Simulation summary

Calculations on cubic Ba3SrTe4 in Pm-3m, cubic with GGA-PBE (remark: doubtful: it includes the strain energy of another functional's geometry) yield an energy of mixing from BaTe and SrTe in the Fm-3m structure of 19.07 meV/atom.